We ran transition-state theory on optB88-vdW//r2SCAN+rVV10 (no better than guessing on published processes) on the initial uptake of tricarbonyl(1,3-cyclohexadiene)ruthenium after the inhibitor acetylacetone (enol) (100 Pa; a full layer wherever it stays) on TiN(100) (bare) versus OH-terminated a-SiO₂ at 4.1 per nm² (precursor pressure of 10 Pa) (remark: r2SCAN+rVV10 missed its lab check on sticking probabilities; first steps on ideal surfaces, not a film's selectivity; one patch of a glass that a learned potential made; the limits are for a further step that takes 1 s or no time; the slab has a lower form; this approach missed its lab check on selectivity; uptake on SiO2 may be too low; uptake on TiN(100) may be too low) and found that its lower limit of log10 of the uptake rate on TiN(100) over that on SiO2 (150 °C) is -37.6, its lower limit of log10 of the uptake rate on TiN(100) over that on SiO2 (250 °C) is -30.6, its lower limit of log10 of the uptake rate on TiN(100) over that on SiO2 (350 °C) is -25.9, its upper limit of log10 of the uptake rate on TiN(100) over that on SiO2 (150 °C) is -29.1, its upper limit of log10 of the uptake rate on TiN(100) over that on SiO2 (250 °C) is -22.1 and its upper limit of log10 of the uptake rate on TiN(100) over that on SiO2 (350 °C) is -19.0.